DFT results

formula	symmetry	method	remark	energy relative to the Cm structure [meV/atom]
tungsten mononitride	P6_3/mmc	hybrid DFT (HSE06)	doubtful: it includes the strain energy of another functional's geometry	200.6